Within r²SCAN+rVV10, TiWSe2Te2 (P-6m2) (with the lattice vectors of NbWSe2Te2) is found to have a lowest ω_opt(Γ) (< 0 if imaginary) of 19.27 1/cm.
ZrCuAl2 (P4/mmm) was studied in PET-MAD-S 1.6 (machine-learned potential), where its lowest ω_opt(Γ) (< 0 if imaginary) equals 105.9 1/cm.
Cd2Hg2ZnS5 (R3m) was studied in PET-OMAD-S (machine-learned potential), where its lowest ω_opt(Γ) (< 0 if imaginary) equals 20.07 1/cm.
SnGeO4 (Pmmm) (+3% strain applied along the [100] axis) was studied in rigid-ion Morse (force field), where its lowest ω_opt(Γ) (< 0 if imaginary) equals 50.85 1/cm.
HfCo2Au (P4/mmm) was studied in BEEF-vdW, where its lowest ω_opt(Γ) (< 0 if imaginary) equals 104.0 1/cm.
FeIr2Mg3 (P4/mmm) was studied in PBEsol (remark: not the ground state), where its lowest ω_opt(Γ) (< 0 if imaginary) equals 85.46 1/cm.
Within PET-MAD-S 1.6 (machine-learned potential), Sn3Ge5 (P-4m2) (+1.5% biaxial strain in the (110) plane, other dimensions held) is found to have a lowest ω_opt(Γ) (< 0 if imaginary) of 50.43 1/cm.
Cd3Hg2Te5 (R3m) was studied in r2SCAN, where its lowest ω_opt(Γ) (< 0 if imaginary) equals 16.67 1/cm.
Within HSE06, Al2InP3 (P6_322) (biaxially strained by -2.4% in the (10-10) plane) is found to have a lowest ω_opt(Γ) (< 0 if imaginary) of -58.78 1/cm.
TaMoCo2 (Pmmm) was studied in MACE-MPA-0 (machine-learned potential), where its lowest ω_opt(Γ) (< 0 if imaginary) equals 60.45 1/cm.
B2NP (Pmc21) (+3.6% biaxial strain in the (001) plane) was studied in PBEsol, where its lowest ω_opt(Γ) (< 0 if imaginary) equals 240.5 1/cm, its κl,avg (300 K) equals 48.46 W/m·K and its Tr(κL)/3 at 300 K with zero isotopic mass variance equals 50.53 W/m·K.
Hf4GeSn3 (P-43m) (with the lattice vectors of Pb4GeSn3) was studied in HSE06, where its lowest ω_opt(Γ) (< 0 if imaginary) equals 39.77 1/cm.